First-principles data

Q: What does ωB97X-D3(BJ) give for gaseous AlMe2(OSiMe3)⁺ (doublet, cation of: dimethyl(trimethylsiloxo)aluminium)?
A: The highest spin population of a single coordinated methyl group from Hirshfeld analysis is 0.70 and the Hirshfeld spin population on the trimethylsiloxo ligand is 0.04.

Task: estimate the r2SCAN+rVV10 result for the reaction Zr(NMe2)4 → Zr(NMe2)3* + NMe2* (Zr(NMe2)4 = tetrakis(dimethylamido)zirconium) at a full inhibitor layer of bis(dimethylamino)dimethylsilane (bound by SiMe2(NMe2)2 → SiC4H12N* + C2H6N*; 1.3 per nm²) on clean W(110) (slab cell with a surface area of 1.48 nm²) (remark: not checked against measurements; the inhibitors move aside, over an unknown barrier).
Answer: ΔETS (vs. separated reactants) 0.99 eV, activation barrier relative to the adsorbed state 1.78 eV and change in transition-state energy on inhibition, inhibited minus uninhibited, most favourable site on each surface 4.70 eV

Task: estimate the r2SCAN with semicore states result for a Ga atom (bonded to 4 O at 1.81 to 1.86 Å) in InGaZnO4 in the amorphous phase (non-defective cell, melt-quench realization 7) (remark: such values missed their lab check; a learned potential made the glass).
Answer: ⁷¹Ga QCC (C_Q) -13.4 MHz

Task: estimate the r2SCAN-D4//ωB97X-D3(BJ) result for the gas-phase ion-pair formation e⁻ + HfCl3(dmp) → HfCl3⁻ + dmp⁺ (rearranged) + e⁻ (dmp: 3-dimethylaminopropyl) (remark: not checked against measurements).
Answer: thermochemical threshold at 0 K 7.90 eV

Task: estimate the ωB97M-V//r2SCAN+rVV10 result for the reaction PH3(g) + H* → PH2* + H2(g) (exchange with a surface group; the two bonds swap partners) at a surface Si atom on H-covered Si(001)-2×1, strained by +3.0% in its plane (2.51 nm² cell) (remark: not checked against measurements).
Answer: Ea from the adsorbed state 2.63 eV, relative energy of the transition state (zero = separated reactants) 2.30 eV, Eb,rev referenced to the adsorbed products 2.54 eV and overall kinetic barrier for reaction and desorption (largest cumulative climb between any state and a later one) 2.63 eV

Task: estimate the HISS result for an interstitial O2 molecule in amorphous In-Zn oxide (In:Zn = 1:3) (Fermi level at the conduction band minimum, against O2 gas) (remark: a learned potential made the glass; not checked against measurements, and a related check on crystals missed; without dispersion).
Answer: standard deviation of the energy of formation at charge 0 across sites neighbouring voids 0.44 eV, standard deviation of the energy of formation at charge -1 across sites neighbouring voids 0.27 eV and standard deviation of the energy of formation at charge -2 across sites neighbouring voids 0.21 eV

Q: What does ωB97M-V/SMD//B3LYP-D4 give for the aqueous cleavage of the Si-O bond of Si(CH3)3-OSi(OH)3 (a cluster model of a silylated oxide or low-k film) by H3PO4 (adduct-free direct pathway, 1 M etchant, 3 added explicit waters) (remark: this method missed its lab check)?
A: The complexation free energy at 25 °C (reactant complex minus separated reactants) is 15.8 kJ mol⁻¹, the Gibbs energy of the transition state relative to the separated reactants (Si-O forms, Si-O breaks and H transfer, 25 °C) is 102.8 kJ/mol and the G_rel of the product complex (25 °C, reference: infinitely separated reactants) is 14.8 kJ mol⁻¹.

Task: estimate the HSE06 result for Na diffusing interstitially in gallium(III) arsenide (GaAs) (path: the lowest for long-range travel, charge +1) (remark: the same calculation in r2SCAN missed its lab check).
Answer: ΔVm (> 0 if the migration barrier rises under compression) 5.5 Å3, strain derivative of the migration barrier for biaxial strain in the (001) plane (tensile positive) -28 meV/%, smallest signed change in migration barrier per unit tensile strain over all orientations, uniaxial stress along [110] -42 meV/% and maximum strain derivative of the migration barrier over orientations, uniaxial stress along [110] (tensile strain positive) 15 meV/%

Task: estimate the r2SCAN+rVV10 result for tetragonal (P42/nmc) ZrO2 with Ta on 3.12% of the cation sites and N on 1.56% of the anion sites (stress-free, one quasi-random Zr31TaO63N cell).
Answer: mean Born charge of tantalum 5.87 e, mean Born charge of zirconium 5.46 e, mean Born charge of oxygen -2.73 e and mean Born charge of nitrogen -3.21 e

Task: estimate the LDA result for monoclinic (P21/c) HfO2 (clamped to the polar phase's (001) plane at -1% biaxial strain, in its own lowest orientation) (remark: not checked against measurements).
Answer: energy relative to the polar orthorhombic Pca2_1 film -41.6 meV per formula unit

Task: estimate the r2SCAN result for an O atom (bonded to 1 In and 3 Zn; 3.35 Å from the defect) at interstitial H (charge -1; as a hydroxyl; nearest metals In at 2.3 Å, Zn at 2.4 Å, Zn at 2.5 Å, Zn at 2.5 Å and Zn at 2.6 Å) in amorphous In-Zn oxide (In:Zn = 1:5) (remark: such values missed their lab check; a learned potential made the glass; metals trap two of the electrons, and in HSE06 such forms are almost never as stable as charge +1).
Answer: C_Q (e²qQ/h) of ¹⁷O 5.63 MHz and asymmetry ηQ of the quadrupole coupling tensor 0.45

Q: What does LAK on r2SCAN geometries give for a Zn atom (bonded to 4 O; 3.76 Å from the defect) at an O vacancy holding one H (charge +1; as H on metal; the missing O was bonded to 1 Ga and 3 Zn; nearest metals Ga at 1.7 Å, Zn at 1.9 Å, Zn at 2.5 Å, Zn at 2.6 Å and Zn at 3.2 Å) in amorphous phase of In-Ga-Zn-O with 1:1:4 cation stoichiometry (remark: such values missed their lab check; a learned potential made the glass; includes a lasting rearrangement of the glass)?
A: The ⁶⁷Zn C_Q is 26.8 MHz.

Q: What does RPBE on r2SCAN geometries give for a W substitutional on Si in molybdenum disilicide (MoSi2) (I4/mmm) (remark: not checked against measurements; may not be converged with the cell's size)?
A: The dissolution energy of W with elemental bulk W and Si as reference states is 3.46 eV.

Q: What does PBE0-D3(BJ) give for the gas-phase reaction InH3 + HF → InH2F + H2 (remark: not checked against measurements; the barrier from the reactants' complex may be much higher)?
A: The apparent enthalpy barrier of the single step at 298 K, relative to infinitely separated reactants is 6.1 kJ mol⁻¹ and the Eyring activation entropy of one step at 298 K and 1 bar, with separated reactants as reference is -121 J/(mol K).

Task: estimate the optB88-vdW//rev-vdW-DF2 result for RuO(OH)(ads) on Ru(10-15) (remark: the same calculation in rev-vdW-DF2 missed its lab check).
Answer: reaction energy of formation from solid ruthenium, gaseous H2O and gaseous H2 -1.00 eV

Task: estimate the harmonic transition-state theory on rev-vdW-DF2 result for the reaction Ti(CH3)2Cp2* → Ti(CH2)(CH3)Cp2* + H* on Al-terminated Al3Ti(110) (remark: this method missed its lab check on barriers; it probably has a faster way to split).
Answer: log10 k_fwd (s⁻¹) at 200 °C 1.9, log10 k_fwd (s⁻¹) at 300 °C 3.7, log10 k_fwd (s⁻¹) at 400 °C 5.1, log10 of the reverse rate coefficient in s⁻¹ per surface site at 300 °C, for unit coverages of the reacting species 1.8 and log10 γ at 300 °C, γ = reaction probability per gas-surface collision -8.4